DFT results

- surface reaction C2H6_ads → C2H5_ads + H_ads on CoAl(110), Al/Co termination: RPBE//rev-vdW-DF2 (remark: the reactant is unbound in this method, so this means little) reaction barrier measured from the adsorbed reactant 0.89 eV
- Cl-atom loss on electron ionization of gaseous IrOCl (products: IrO⁺ + Cl + 2 e⁻): ωB97M-V//ωB97X-D3(BJ) (remark: not checked against measurements) thermochemical threshold E_th(0 K) 13.36 eV
- m-zirconium oxide, Sn at the Zr position, charge +1, spin 1/2, about C1 symmetry, nucleus: Zr with 7 O at 2.05 to 2.27 Å, 2.27 Å from the atom with the most spin: PBEsol on HSE06 geometries ⁹¹Zr nuclear quadrupole coupling constant (NQCC) -31.3 MHz, Voronoi spin population of the atom -0.010 electrons
- a-InGaZnO4, O atom (bonded to 1 Ga and 2 Zn; 3.16 Å from the defect) at an O vacancy (charge +2; the missing O was bonded to 1 In, 1 Ga and 1 Zn; nearest metals In at 1.7 Å, Zn at 2.1 Å, Zn at 3.0 Å, Ga at 3.1 Å and Ga at 3.4 Å): LAK on r2SCAN geometries (remark: such values missed their lab check; a learned potential made the glass; includes a lasting rearrangement of the glass) NQCC C_Q for ¹⁷O 4.46 MHz